PBEsol predicts that the (100) surface of Ga4AlAs5 (I-4) (9.0 Å film) has an average distance from each atom to its closest neighbor of 2.507 Å, a vertical distance between the film's topmost and bottommost nuclei of 7.847 Å and a shortest interatomic distance of 2.450 Å.
PBE gives a (110)-cut slab of YScN₂ (≈10-Å-thick layer, film plane {100} in the underlying cubic frame, outermost Y exchanged for Al) an average distance from each atom to its closest neighbor of 2.132 Å, a thickness between the outermost atoms of 6.917 Å and a substituent–host nearest-neighbor distance in the film of 1.944 Å.
PBEsol gives the MnP-type platinum silicide (100) surface (11.2 Å thick film) an average distance from each atom to its closest neighbor of 2.397 Å, a vertical distance between the film's topmost and bottommost nuclei of 10.16 Å and a shortest interatomic distance of 2.351 Å.
PBEsol gives the NbSeBr (001) surface (F4̄3m) (15.5 Å thick film) an average distance from each atom to its closest neighbor of 2.575 Å, a vertical distance between the film's topmost and bottommost nuclei of 13.33 Å and a shortest interatomic distance of 2.444 Å.
PBEsol predicts that the ScTaB₂ (100) surface (Pmn2₁) (4.7 Å thick film) has an average distance from each atom to its closest neighbor of 2.050 Å, a vertical distance between the film's topmost and bottommost nuclei of 3.507 Å and a shortest interatomic distance of 1.738 Å.
PBEsol gives the (11-20) surface of CoCuSi4 (R-3m) (3.9 Å film) an average distance from each atom to its closest neighbor of 2.314 Å, a vertical distance between the film's topmost and bottommost nuclei of 2.309 Å and a shortest interatomic distance of 2.290 Å.
PBE predicts that the InGaS₃ (010) surface (Cm) (5.7 Å thick film) has an average distance from each atom to its closest neighbor of 2.346 Å, a vertical distance between the film's topmost and bottommost nuclei of 6.910 Å and a shortest interatomic distance of 2.242 Å.
r²SCAN gives the YAl₂N₃ (100) surface (P2₁/m) (11.1 Å thick film) an average distance from each atom to its closest neighbor of 1.948 Å, a vertical distance between the film's topmost and bottommost nuclei of 9.987 Å and a shortest interatomic distance of 1.808 Å.
PBE+D3(BJ) gives a nanosheet of WMoS₂Se₂ (Cm) (1L) an average distance from each atom to its closest neighbor of 2.447 Å, a thickness between the outermost atoms of 3.396 Å, a unit cell dimension a of 3.216 Å and a unit cell dimension b of 5.569 Å.
PBEsol predicts that the Cu₂CdTiS₄ (100) surface (I4̄2m) (8.2 Å thick film) has an average distance from each atom to its closest neighbor of 2.236 Å, a vertical distance between the film's topmost and bottommost nuclei of 8.318 Å and a shortest interatomic distance of 2.140 Å.
PBE predicts that the (010) surface of GaAl2P3 (Cc) (17.5 Å film) has an average distance from each atom to its closest neighbor of 2.366 Å, a vertical distance between the film's topmost and bottommost nuclei of 15.95 Å and a shortest interatomic distance of 2.335 Å.
PBE+D3(BJ) predicts that a sheet of CdHfCl6 (R3) (1 layer) has an average distance from each atom to its closest neighbor of 2.492 Å, a thickness between the outermost atoms of 2.897 Å and a unit cell dimension a of 6.500 Å.